Computed values

[DFT (r2SCAN)] intermetallic Ce2Sn5 (Cmmm): average Bader charge of Ce = 1.31 e, average Bader charge of Sn = -0.52 e
[r2SCAN+U] Rb2VO8P2 (Pnma): mean Bader atomic volume of rubidium = 27.7 Å3, mean Bader atomic volume of vanadium = 8.2 Å3, mean Bader atomic volume of phosphorus = 2.9 Å3, mean Bader atomic volume of oxygen = 17.7 Å3
[DFT (r2SCAN)] intermetallic TaZnGa2 (I-4m2): second-order elastic constant C11 = 236 GPa, second-order elastic constant C12 = 149 GPa, second-order elastic constant C13 = 63.9 GPa, second-order elastic constant C33 = 251 GPa, second-order elastic constant C44 = 89.7 GPa, second-order elastic constant C66 = 160 GPa
[DFT (r2SCAN)] cerium protactinium oxide (Ce2PaO6) (Immm): CIELAB lightness = 48, CIELAB a* = 0.00, CIE 1976 b* coordinate = -5, C* (CIELAB color) = 5
[DFT (r2SCAN)] intermetallic V2MnFe (P4/mmm): V 3d contribution to N(E_F) in states per eV per V atom = 0.41, Mn 3d contribution to N(E_F) in states per eV per Mn atom = 0.23, Fe 3d contribution to N(E_F) in states per eV per Fe atom = 0.16
[r2SCAN+rVV10] rubidium manganese scandium telluride (Rb2MnSc2Te6) (C2/m): Mn local moment = 3.70 μ_B
[DFT (r2SCAN)] lanthanum copper phosphide (LaCuP2) (P4/nmm): ρ_calc = 5.78 g cm⁻³
[r2SCAN+SOC] barium rhodium silicide (BaRh2Si9) (C2/c): SOC-induced valence-band spin splitting = 0.00 meV, k-linear spin-splitting coefficient of the valence band = 0.00 eV Å, conduction band spin-splitting energy = 0.00 meV, spin-splitting coefficient α for conduction electrons = 0.00 eV Å
[hybrid DFT (HSE06)] copper cadmium chloride (CuCd2Cl6) (C2/m): computed VBM–CBM gap = 2.24 eV
[hybrid DFT (HSE06)] C6H10Cl6O2 (P2_1/c): computed VBM–CBM gap = 5.30 eV
[DFT (r2SCAN)] BaCoZn2Ge (P4/mmm): magnetic moment = 0.19 μB per atom
[r2SCAN+U] silver zinc cobalt fluoride (AgZnCo2F8) (Cmmm): ρ_calc = 4.99 g cm⁻³
[DFT (r2SCAN)] YbAgSb (Pnma): shear modulus of elasticity = 26.9 GPa, Young's modulus E = 70.4 GPa, Poisson ratio (ν) = 0.31, ρ_calc = 9.17 g cm⁻³, B = 60.4 GPa, universal elastic anisotropy index = 0.21
[DFT (r2SCAN)] intermetallic Sr2Ni2Au (Immm): shortest Ni–Ni distance = 2.50 Å, shortest Ni–Au bond length = 2.64 Å, shortest Sr–Ni bond length = 3.10 Å
[DFT (r2SCAN)] Ni2RhCu2 (C2/m): Ni local moment = 0.72 μ_B, Rh local moment = 0.59 μ_B, Cu local moment = 0.06 μ_B
[r2SCAN+rVV10] SbNS2F6 (C2/m): volume = 16.0 A^3/atom
[DFT (r2SCAN)] Sc2NbC2 (C2/c): n(Sc 3d) per atom summed over filled states = 1.7, barycentre of the filled part of the Sc 3d band referenced to the Fermi energy = -2.19 eV, n(Nb 4d) per atom summed over filled states = 4.0, n(C 2p) per atom summed over filled states = 3.4, barycentre of the filled part of the C 2p band referenced to the Fermi energy = -3.02 eV
[r2SCAN+rVV10] calcium gold fluoride (CaAu2F12) (P-4m2): in-plane electron effective mass m*_ab = 1.9 m_0, m_e* along c = 2.0 m_0
[DFT (r2SCAN)] Ac2Fe2Ge2C (C2/m): electric field gradient V_zz at Ac = -10.0 ×10²¹ V/m², Ac-site field-gradient asymmetry parameter = 0.94, electric field gradient V_zz at Fe = -4.48 ×10²¹ V/m², Fe-site field-gradient asymmetry parameter = 0.50, electric field gradient V_zz at Ge = 8.49 ×10²¹ V/m², Ge-site field-gradient asymmetry parameter = 0.79
[DFT (r2SCAN)] intermetallic CoNi15Al4 (P4/mmm): n(Co 3d) per atom summed over filled states = 7.7, barycentre of the filled part of the Co 3d band referenced to the Fermi energy = -3.01 eV, n(Ni 3d) per atom summed over filled states = 8.8, barycentre of the filled part of the Ni 3d band referenced to the Fermi energy = -2.17 eV, n(Al 3p) per atom summed over filled states = 2.4, barycentre of the filled part of the Al 3p band referenced to the Fermi energy = -4.39 eV
[hybrid DFT (HSE06)] lithium cerium sulfide (LiCe3S6) (Cmc2_1): maximum absolute site-projected moment within Ce spheres = 0.65 μ_B, maximum absolute site-projected moment within S spheres = 0.11 μ_B
[r2SCAN+U] chromium vanadium oxide (CrV2O6) (Pc): magnetisation μ_0M = 0.52 T
[DFT (r2SCAN)] intermetallic TiPd14Cu (P4/mmm): density of states at the Fermi level = 1.03 per eV per atom
[DFT (r2SCAN)] intermetallic La2Al7 (P-3m1): width of the hyperbolic region = 0.00 eV, mean imaginary part of the interband dielectric function from 800 to 2500 nm = 52